First-principles data

- SiH2(NHtBu)2 adsorbed on a free monolayer of MoS2, coverage 0.72 per nm², intact: r2SCAN+rVV10 shortest nonbonded distance from adsorbate H to surface S 2.75 Å